## MgNi2In4 (R-3m)
PBEsol results
electronic density of states near the Fermi level (within about 0.2 eV): 0.467 states/eV per atom